When C14 TiZn2 (+3% biaxial strain in the (0001) plane) is calculated with PBEsol (remark: doubtful), the minimum first-shell coordination distance d_min of Ti is 2.846 Å.
When AuZnAl (F-43m, cubic) is calculated with PBE, the ΔE_f is -0.29 eV atom⁻¹.
We ran r2SCAN on Sc2InN3 (P-3m1, trigonal) and found that its frequency of the lowest Γ-point optical mode (negative values denote imaginary frequencies) is 123.5 cm^-1, its one-third of the trace of the high-frequency dielectric tensor is 8.377, its isotropically averaged refractive index n(λ → ∞) is 2.894 and its extraordinary minus ordinary refractive index is -0.048.
We ran PBE on CuGaSeTe (Cc) and found that its a-axis lattice constant is 8.329 Å, its unit-cell edge length b is 8.330 Å, its c-axis lattice parameter is 7.157 Å, its theoretical density is 5.551 g/cm³, its average nearest-neighbor distance is 2.493 Å and its ∠(a, c) of the conventional cell is 125.0 degrees.
We ran PBEsol on NaLaTi2Se6 (P4/mmm, tetragonal) and found that its theoretical bandgap is 0.00 eV.
When AgCuAl2 (P2/m, monoclinic) (-1.2% biaxial strain in the (001) plane) is calculated with PBE, the volume per atom is 15.3 A^3/atom.
We ran PET-OMat-S+D3(BJ) (machine-learned potential) on AlAs (aluminium arsenide) (+1.5% biaxial strain in the (001) plane) and found that its strain energy is 3.211 meV/atom and its mean in-plane stress σ_∥ (positive = tensile) is 1.522 GPa.
We ran PET-OMat-S (machine-learned potential) on MgZnNI (R3m, rhombohedral) and found that its ΔE_f is -0.30 eV atom⁻¹.
We ran MACE-MPA-0 (machine-learned potential) on AuCuAl4 (Cccm, orthorhombic) (+1.2% uniaxial strain along [100]) and found that its volume per atom is 16.4 A^3/atom.
We ran PBE on MnPdPt2Ni4 (Pmm2, orthorhombic) and found that its magnetization M is 0.87 μB/atom.
We ran LDA on TiSi (titanium monosilicide) (Cmmm, orthorhombic) (+1.6% uniaxial strain along [001]) (remark: without LO-TO splitting) and found that its maximum zone-center phonon frequency (no LO-TO splitting) is 358 cm^-1.
We ran LDA on GeSc2Sb2Te7 (P3m1, trigonal) and found that its ΔE_f is -0.59 eV atom⁻¹.